DFT results

β-Si3N4(0001) with 6.0 NH2 and 6.0 NH per nm², reaction N-SiH(NMe2)2* + NH2 → N-SiH(NH2)(NMe2)* + NMe2 (ligand's substitution by a radical; following N-H* + SiH(NMe2)3 → N-SiH(NMe2)2* + HNMe2; the grafted Si is bonded to one NH of the surface), 1.50 nm² cell by HSE06-D3(BJ)//r2SCAN+rVV10 (remark: not checked against measurements; an electron probably moves on adsorption; the surface has already gained unpaired spins) -> adsorption energy before reaction (negative if bound) -0.41 eV
clean GaSb(110) surface, reaction SiH4(g) → SiH3* + H* (dissociative adsorption; SiH3 goes to the Ga atom and H to the Sb atom) at two bonded surface atoms (bare Ga and bare Sb), slab model with a 1.58 nm² lateral cell by HSE06-D3(BJ)//r2SCAN+rVV10 (remark: not checked against measurements) -> adsorption energy before reaction (negative if bound) -0.45 eV, reaction energy (from the separated reactants to the product) 0.05 eV, reaction energy (from the separated reactants to the product, at the best site found) -0.67 eV
hydroxylated α-Al2O3(0001) (15.3 bridging OH nm⁻²), reaction O-BCl2* + H2O → O-BCl(OH)* + HCl (co-reactant's ligand exchange; following O-H* + BCl3 → O-BCl2* + HCl; the grafted B is bonded to one O of the surface), simulation box cross-sectional area: 1.37 nm2 by rev-vdW-DF2//r2SCAN+rVV10 (remark: not checked against measurements) -> adsorption energy before reaction (negative if bound) -0.66 eV, reaction energy (from the separated reactants to the separated products) -0.58 eV, reaction energy (from the separated reactants to the separated products, at the best site found) -0.69 eV, reaction energy (from the separated reactants to the adsorbed products, before desorption) -1.02 eV, desorption energy of the gaseous product 0.44 eV
diamond(100)-(2×1), with one H on each dimer atom, etch step H(g) → H (on its neighbour C), with the surface's C-C parted (the first reaction of H• near the C-C back bond of (*C)2(*CH)CH), 1.01 nm² cell by r2SCAN+rVV10 (remark: not checked against measurements) -> adsorption energy before reaction (negative if bound) -0.09 eV, reaction energy (from the separated reactants to the product) 0.53 eV
hydroxylated ZrO2(-111) (monoclinic) with 2.3 terminal OH, 2.3 bridging OH and 2.3 H2O per square nanometre, reaction O-H* + InMe3 → O-InMe2* + CH4 (first ligand exchange), slab model with a 1.33 nm² lateral cell by RPBE//r2SCAN+rVV10 (remark: not checked against measurements; other bonds change too) -> adsorption energy before reaction (negative if bound) 0.30 eV
α-cristobalite SiO2(101) with 4.9 single silanols per nm², reaction O-Ti(OtBu)3* + H2O → O-Ti(OH)(OtBu)2* + tBuOH (co-reactant's ligand exchange; following O-H* + Ti(OtBu)4 → O-Ti(OtBu)3* + tBuOH; the grafted Ti is bonded to one O of the surface), 1.63 nm² cell by RPBE//r2SCAN+rVV10 (remark: not checked against measurements) -> adsorption energy before reaction (negative if bound) -0.33 eV, reaction energy (from the separated reactants to the separated products) -0.29 eV, reaction energy (from the separated reactants to the separated products, at the best site found) -0.28 eV, reaction energy (from the separated reactants to the adsorbed products, before desorption) 0.41 eV, desorption energy of the gaseous product -0.70 eV
(111)-oriented silicon in which every top surface atom carries one H atom, etch step (*Si)3SiH + NF2(g) → (*Si)3Si• + NHF2(g) (NF2• taking H), simulation box with 1.15 nm² in-plane area by RPBE//r2SCAN+rVV10 (remark: not checked against measurements) -> adsorption energy before reaction (negative if bound) 0.07 eV, reaction energy (from the separated reactants to the separated products) 0.17 eV, reaction energy (from the separated reactants to the adsorbed products, before desorption) 0.21 eV, desorption energy of the gaseous product -0.04 eV
otherwise H-terminated Ge(001)-(2×1), reaction SbH3(g) → SbH2* + H* (dissociative adsorption; SbH2 goes to the Sn atom and H to the Ge atom) at the two atoms of one dimer (bare Ge and bare Sn), slab model with a 2.56 nm² lateral cell by r2SCAN+rVV10 (remark: not checked against measurements) -> adsorption energy before reaction (negative if bound) -0.79 eV, reaction energy (from the separated reactants to the product, at the best site found) -1.93 eV
Ge(111) surface with every top-layer Ge atom singly H-terminated, reaction Ge-H* + ZnEt2 → Ge-ZnEt* + C2H6 (ligand exchange on a hydrogen-ended surface), slab model with a 1.25 nm² lateral cell by RPBE//r2SCAN+rVV10 (remark: not checked against measurements) -> adsorption energy before reaction (negative if bound) 0.35 eV, reaction energy (from the separated reactants to the separated products) -1.08 eV, reaction energy (from the separated reactants to the adsorbed products, before desorption) -0.78 eV, desorption energy of the gaseous product -0.30 eV
clean InAs(001)(2×4)-β2, reaction Sb(CH3)3(g) → Sb(CH3)2* + CH3* (dissociative adsorption) at the two atoms of one dimer (bare As and bare As), outermost-layer dimer, 2.96 nm² slab cell by rev-vdW-DF2//r2SCAN+rVV10 (remark: not checked against measurements; the adsorbed state is at another site) -> adsorption energy before reaction (negative if bound) -0.86 eV
otherwise clean (11-20)-oriented InN surface, reaction NH3(g) + C2H5* → NH2* + C2H6(g) (exchange with a surface group; the molecule's H atom bonds to the surface group's C atom, and the rest of the molecule stays on the surface) at a surface In atom, neighbouring N site occupied by H, cell area 1.40 nm² by rev-vdW-DF2//r2SCAN+rVV10 (remark: not checked against measurements) -> adsorption energy before reaction (negative if bound) -1.49 eV, reaction energy (from the separated reactants to the separated products) 0.11 eV, reaction energy (from the separated reactants to the separated products, at the best site found) -0.42 eV, reaction energy (from the separated reactants to the adsorbed products, before desorption) -0.21 eV, desorption energy of the gaseous product 0.32 eV
adsorbate-free GaAs(110), reaction NH3 → NH2* + H* (dissociative adsorption), slab model with a 1.35 nm² lateral cell by HSE06-D3(BJ)//r2SCAN+rVV10 (remark: not checked against measurements) -> adsorption energy before reaction (negative if bound) -1.35 eV, reaction energy (from the separated reactants to the product) 0.27 eV, reaction energy (from the separated reactants to the product, at the best site found) -0.19 eV
otherwise clean GaN(10-10), reaction GaCl3(g) + NH2* → NH(GaCl2)* + HCl(g) (exchange with a surface group; the two bonds swap partners) at a surface Ga atom, a neighbouring N bears H, 1.32 nm² cell by ωB97M-V//r2SCAN+rVV10 (remark: not checked against measurements) -> adsorption energy before reaction (negative if bound) -2.87 eV
hydroxylated hexagonal-phase La2O3 (0001) (OH coverage = 10.0 nm⁻²), reaction O-H* + TaCl5 → O-TaCl4* + HCl (first ligand exchange), slab model with a 1.20 nm² lateral cell by RPBE//r2SCAN+rVV10 (remark: not checked against measurements; other bonds change too) -> adsorption energy before reaction (negative if bound) -2.04 eV
otherwise clean InP(111)A-2×2, reaction AsH2C(CH3)3(g) + Cl* → AsHC(CH3)3* + HCl(g) (exchange with a surface group; the molecule's H atom bonds to the surface group's Cl atom, and the rest of the molecule stays on the surface) at a surface In atom, a neighbouring P bears H, 1.80 nm² cell by HSE06-D3(BJ)//r2SCAN+rVV10 (remark: not checked against measurements) -> adsorption energy before reaction (negative if bound) -1.11 eV, reaction energy (from the separated reactants to the separated products) 0.52 eV, reaction energy (from the separated reactants to the adsorbed products, before desorption) 0.23 eV, desorption energy of the gaseous product 0.29 eV
CoCl2(10-14) with a single extra CoCl2 formula unit, ligand transfer Cl* + Al(CH3)3 → CH3* + AlCl(CH3)2, which hands CH3 to the added Co atom (originally bonded to 4 Cl), periodic surface cell, 1.49 nm² in area by rev-vdW-DF2//r2SCAN+rVV10 (remark: not checked against measurements) -> adsorption energy before reaction (negative if bound) -1.25 eV, reaction energy (from the separated reactants to the separated products) -0.06 eV
amorphous HfO2 at zero adsorbate coverage, etch step NF3(g) → 2 F (each on 1 Hf) + NF (on 1 O), with the surface's Hf-O parted (NF3 breaking its N-F bond), periodic surface cell, 1.19 nm² in area by r2SCAN+rVV10 (remark: not checked against measurements; one patch of a glass that a learned potential made) -> adsorption energy before reaction (negative if bound) -0.60 eV, reaction energy (from the separated reactants to the product) -5.05 eV
Si0.5Ge0.5(100)-2×1 capped with one Cl per dimer atom, etch step (*Ge)2(*GeCl)SiCl + Cl(g) → (*Ge)2SiCl2 + *GeCl• (Cl• breaking the Si-Ge dimer bond, from the Si side), bonded neighbors of one Si in the initial state: Cl (2.04 Å), Ge (2.38 Å), Ge (2.39 Å), Ge (2.46 Å), lateral cell area 1.22 nm² by rev-vdW-DF2//r2SCAN+rVV10 (remark: not checked against measurements; one random arrangement of the alloy; without the halogen atom's spin-orbit coupling) -> adsorption energy before reaction (negative if bound) -0.37 eV, reaction energy (from the separated reactants to the product) -1.88 eV
otherwise clean (10-10)-oriented AlN surface, reaction H2(g) + C2H5* → H* + C2H6(g) (exchange with a surface group; the molecule's H atom bonds to the surface group's C atom, and the rest of the molecule stays on the surface) at a surface Al atom, neighbouring N site occupied by H, cell area 1.23 nm² by HSE06-D3(BJ)//r2SCAN+rVV10 (remark: not checked against measurements) -> adsorption energy before reaction (negative if bound) -0.32 eV, reaction energy (from the separated reactants to the separated products) -0.07 eV, reaction energy (from the separated reactants to the adsorbed products, before desorption) -0.62 eV, desorption energy of the gaseous product 0.55 eV
InF3(01-12) facet, ligand transfer F* + SiHCl(CH3)2 → H* + SiFCl(CH3)2, which hands H to a top In atom (originally bonded to 6 F), periodic surface cell, 1.17 nm² in area by r2SCAN+rVV10 (remark: not checked against measurements) -> adsorption energy before reaction (negative if bound) -0.44 eV
wurtzite-phase ZnO(10-10) carrying 3.0 terminal OH/nm², 3.0 bridging OH/nm² and 3.0 H2O/nm², reaction O-H* + AlMe3 → O-AlMe2* + CH4 (first ligand exchange), slab model with a 1.34 nm² lateral cell by ωB97M-V//r2SCAN+rVV10 (remark: not checked against measurements) -> adsorption energy before reaction (negative if bound) -1.59 eV, reaction energy (from the separated reactants to the separated products) -3.10 eV, reaction energy (from the separated reactants to the adsorbed products, before desorption) -3.34 eV, desorption energy of the gaseous product 0.24 eV
clean germanium (001) surface with a 2×1 reconstruction, reaction Si2H6(g) → Si2H5* + H* (dissociative adsorption; Si2H5 goes to the Ge atom and H to the B atom) at the two atoms of one dimer (bare Ge and bare B), slab model with a 2.56 nm² lateral cell by rev-vdW-DF2//r2SCAN+rVV10 (remark: not checked against measurements) -> adsorption energy before reaction (negative if bound) -0.41 eV, reaction energy (from the separated reactants to the product, at the best site found) -1.62 eV